Calculations on a tantalum-on-copper substitution in wurtzite-stannite Cu2MgS4Si (site fraction 1/8) with r²SCAN+rVV10 yield a cell spin magnetic moment of 2 μ_B and a highest spin magnetic moment among all atomic sites of 0.801 μ_B. With BLYP, we obtain for Fe substituting for Sn in Sn2Si3C2Ge3 in C2 (1 in 6) a cell spin magnetic moment of 2.001 μ_B and a highest spin magnetic moment among all atomic sites of 2.146 μ_B. With r²SCAN, we obtain for a cobalt-on-nickel substitution in hexagonal barium nickelate in #186 (site fraction 1/6) (remark: doubtful) a cell spin magnetic moment of 1 μ_B and a highest spin magnetic moment among all atomic sites of 0.902 μ_B. With r²SCAN, we obtain for a neutral In vacancy (site 2 of 2) in ZnIn2TiO6 in R3 (40-atom cell) a cell spin magnetic moment of 3 μ_B and a highest spin magnetic moment among all atomic sites of 0.596 μ_B. Calculations on a tin-on-manganese substitution (next to 3 F and 3 S) in trigonal F2LiMn3S4 in #164 (site fraction 1/9) with HISS yield a cell spin magnetic moment of 33 μ_B and a highest spin magnetic moment among all atomic sites of 4.499 μ_B. Calculations on Au substituting for Ti in ilmenite NiTiO3 in R-3 (1 in 8) with LDA+U yield a cell spin magnetic moment of 15 μ_B and a highest spin magnetic moment among all atomic sites of 1.690 μ_B. Calculations on an arsenic-on-sulfur substitution (5-fold site) in monoclinic Ba2O2S2Si in #11 (site fraction 1/8) with PBEsol+SOC yield a cell spin magnetic moment of 0.937 μ_B, a highest spin magnetic moment among all atomic sites of 0.301 μ_B and a magnitude of the largest atomic orbital magnetic moment of 0.002 μ_B. With r²SCAN, we obtain for an indium-on-manganese substitution (site 2 of 3) in rhombohedral cesium manganese chloride in #160 (site fraction 1/6) a cell spin magnetic moment of 5.999 μ_B and a highest spin magnetic moment among all atomic sites of 4.509 μ_B. Calculations on a cadmium-on-indium substitution in hexagonal InNi3 in #194 (site fraction 1/6) with GGA-PBEsol (remark: doubtful) yield a cell spin magnetic moment of 3.75 μ_B. With GGA-PBEsol, we obtain for a neutral rhodium-on-calcium antisite (site 2 of 2) in monoclinic Ca3CuO6Rh in #15 (supercell of 44 atoms) (remark: doubtful: the moment doesn't fit the electron count, so bands are partly filled on this k-mesh) a cell spin magnetic moment of 2.786 μ_B and a highest spin magnetic moment among all atomic sites of 0.680 μ_B. With r²SCAN, we obtain for Na substituting for Sr in Sr2SnO4 in Cmce (1 in 8) a cell spin magnetic moment of 1 μ_B and a highest spin magnetic moment among all atomic sites of 0.354 μ_B. Calculations on an iron-on-manganese substitution in tetragonal manganese gallate in #82 (site fraction 1/5) with r²SCAN+rVV10 yield a cell spin magnetic moment of 24.07 μ_B and a highest spin magnetic moment among all atomic sites of 4.225 μ_B. Calculations on a copper-on-palladium substitution in orthorhombic PdS4U2 in #43 (site fraction 1/4) with GGA-PBEsol yield a cell spin magnetic moment of 17 μ_B and a highest spin magnetic moment among all atomic sites of 1.828 μ_B. Calculations on a silver-on-copper substitution in monoclinic Br6CuMn in #12 (site fraction 1/4) with rVV10 (remark: doubtful) yield a cell spin magnetic moment of 9.444 μ_B. Calculations on a lithium-on-magnesium substitution in orthorhombic MgO6Pt3 in #65 (site fraction 1/4) with HSE (remark: doubtful) yield a cell spin magnetic moment of 0.000 μ_B and a highest spin magnetic moment among all atomic sites of 0.000 μ_B. Calculations on a platinum-on-copper substitution in tetragonal AgCuGeHgS4 in #82 (site fraction 1/4) with GGA-PBEsol (remark: doubtful) yield a cell spin magnetic moment of 0.168 μ_B and a highest spin magnetic moment among all atomic sites of 0.052 μ_B.